## MgV₂P₂O₁₀ (space group C2/m), +1% uniaxial strain parallel to [010]
hybrid DFT (HSE06) results
maximum local spin moment: 1.045 μB
E(ε) − E(0): 0.855 meV atom⁻¹
applied uniaxial stress (σ > 0 for tension): 2.597 GPa

## Cs₂FeBrF₆ (space group I4/mmm), AFM stacking of FM (001) layers
DFT-PBEsol results
maximum local spin moment: 4.045 μB
total energy with respect to the ferromagnetically initialised solution: -2.91 meV per Fe atom

## NpO₂F₂ (space group R3̄m)
HISS results
maximum local spin moment: 0.822 μB

## CsKMoOF₅ (space group Imm2), +1% (010) biaxial strain
DFT (r2SCAN) results
maximum local spin moment: 0.896 μB
E(ε) − E(0): -0.142 meV atom⁻¹
average in-plane stress (tensile positive): 0.182 GPa